With r²SCAN+rVV10 shifted to the HSE06 gap, we obtain for TlCu2Br3 (Cmcm) a long-wavelength index of refraction of 2.14, a clamped-ion dielectric permittivity ε(∞) of 4.59, a 589 nm refractive index of 2.23, a Δn(λ → ∞) of 0.084, a birefringence (λ = 589 nm) of 0.105 and a ν$_d$ of 17. With r²SCAN+rVV10 shifted to the HSE06 gap, we obtain for BiPoCl (P3m1) a long-wavelength index of refraction of 3.26, a clamped-ion dielectric permittivity ε(∞) of 10.6, a 589 nm refractive index of 4.08, a Δn(λ → ∞) of 0.371, a birefringence (λ = 589 nm) of 0.780 and a photon energy at which the direct absorption coefficient reaches 1 μm⁻¹ of 1.66 eV. With r²SCAN shifted to the HSE06 gap, we obtain for K3LiCu2F9 (P-3m1) a long-wavelength index of refraction of 2.33, a clamped-ion dielectric permittivity ε(∞) of 5.42, a Δn(λ → ∞) of 1.436, a birefringence (λ = 589 nm) of 2.490, a photon energy at which the direct absorption coefficient reaches 1 μm⁻¹ of 1.11 eV and a calculated absorption threshold measured from the band-gap energy of 0.08 eV. With r²SCAN shifted to the HSE06 gap, we obtain for La$_2$AsH$_3$ (C2/m) a long-wavelength index of refraction of 3.07, a clamped-ion dielectric permittivity ε(∞) of 9.43, a 589 nm refractive index of 3.96, a Δn(λ → ∞) of 0.096, a birefringence (λ = 589 nm) of 0.457 and a photon energy at which the direct absorption coefficient reaches 1 μm⁻¹ of 1.75 eV. With r²SCAN+rVV10 shifted to the HSE06 gap, we obtain for Cs$_2$Rb$_5$O$_2$Cl$_3$ (I4/mmm) a long-wavelength index of refraction of 1.62, a clamped-ion dielectric permittivity ε(∞) of 2.64, a 589 nm refractive index of 1.68, a Δn(λ → ∞) of 0.073, a birefringence (λ = 589 nm) of 0.111 and a photon energy at which the direct absorption coefficient reaches 1 μm⁻¹ of 2.27 eV. With r²SCAN+rVV10 shifted to the HSE06 gap, we obtain for C$_4$H$_{10}$Cu$_2$I$_2$N$_2$ (C2/c) a long-wavelength index of refraction of 1.89, a clamped-ion dielectric permittivity ε(∞) of 3.56, a 589 nm refractive index of 1.93, a Δn(λ → ∞) of 0.081, a birefringence (λ = 589 nm) of 0.091 and a ν$_d$ of 28. With r²SCAN+U shifted to the HSE06 gap, we obtain for BaUCl$_6$ (R-3) a long-wavelength index of refraction of 1.70, a clamped-ion dielectric permittivity ε(∞) of 2.90, a 589 nm refractive index of 1.73, a Δn(λ → ∞) of 0.003, a birefringence (λ = 589 nm) of 0.003 and a ν$_d$ of 35. With r²SCAN shifted to the HSE06 gap, we obtain for Nd$_3$CuSiS$_7$ (P6$_3$) a long-wavelength index of refraction of 2.55, a clamped-ion dielectric permittivity ε(∞) of 6.49, a 589 nm refractive index of 2.70, a Δn(λ → ∞) of 0.086, a birefringence (λ = 589 nm) of 0.117 and a photon energy at which the direct absorption coefficient reaches 1 μm⁻¹ of 2.94 eV. With r²SCAN shifted to the HSE06 gap, we obtain for Mg$_2$CdO$_3$ (P-3m1) a long-wavelength index of refraction of 1.89, a clamped-ion dielectric permittivity ε(∞) of 3.58, a 589 nm refractive index of 1.93, a Δn(λ → ∞) of 0.065, a birefringence (λ = 589 nm) of 0.075 and a ν$_d$ of 29. With r²SCAN+U+rVV10 shifted to the HSE06 gap, we obtain for Fe(SO4)2 (C2/m) a long-wavelength index of refraction of 2.05, a clamped-ion dielectric permittivity ε(∞) of 4.20, a 589 nm refractive index of 2.60, a Δn(λ → ∞) of 0.753, a birefringence (λ = 589 nm) of 1.740 and a photon energy at which the direct absorption coefficient reaches 1 μm⁻¹ of 1.89 eV. Calculations on NaTaSb$_2$O$_8$ (Cmmm) with r²SCAN shifted to the HSE06 gap yield a long-wavelength index of refraction of 1.99, a clamped-ion dielectric permittivity ε(∞) of 3.96, a 589 nm refractive index of 2.04, a Δn(λ → ∞) of 0.163, a birefringence (λ = 589 nm) of 0.181 and a ν$_d$ of 30. With r²SCAN+U shifted to the HSE06 gap, we obtain for CaAg2CrF8 (P2/m) a long-wavelength index of refraction of 2.42, a clamped-ion dielectric permittivity ε(∞) of 5.85, a 589 nm refractive index of 1.25, a Δn(λ → ∞) of 1.725, a birefringence (λ = 589 nm) of 0.858 and a photon energy at which the direct absorption coefficient reaches 1 μm⁻¹ of 0.80 eV.